DFT results

With PBE0-D3(BJ) on r2SCAN+rVV10 geometries, we obtain for one triplet O2 molecule in H-containing amorphous SiBCN (8 at.% H, simulated as Si28B24N54C8H10) (most stable site in a single supercell, center 2.66 Å from the nearest unperturbed host atom, shortest guest–host distance d(O–H) = 2.27 Å) (remark: not checked against measurements; the glass is a bond-switching model; the search can miss sites where the gas takes an electron or reacts; another electronic state may be lower; a lower site may be missing) a binding energy of the dissolved species in the host (free gas as zero, negative if bound) of -0.10 eV.
Calculations on the aqueous-phase reaction of [Au(H2O)2]⁺ with C3H3N2⁻ giving [Au(C3H4N2)(OH)] + H2O (ligand, in any protonation state: pyrazole) with r2SCAN-D4/SMD//B3LYP-D4 with no outer waters (remark: the same calculation in ωB97M-V/SMD missed its lab check; the method's mean absolute error on like measurements is 8.8 log units) yield a log10 of the association constant at 25 °C of 30.4.